According to r²SCAN, Ga on the Si site (Ga_{Si}) (site 4 of 4) in PtSi4P4 (P1) (1 in 16) has a computed widest band gap in the vicinity of the Fermi level of 0.214 eV and a computed energy of the lowest unoccupied state relative to the highest occupied state of 0.000 eV.
According to DD-PBE0, In3GaP3Sb (Amm2) has a computed widest band gap in the vicinity of the Fermi level of 0.611 eV and a computed energy of the lowest unoccupied state relative to the highest occupied state of 0.611 eV.
At the r²SCAN level, BaAg2SnTe3Se (P1) shows an E_form of -0.7 eV/atom.
According to PBEsol, the (001) face of Pt5Ni4 (C2/m) (22.7 Å film) has a net magnetization of 0.4 μB/atom.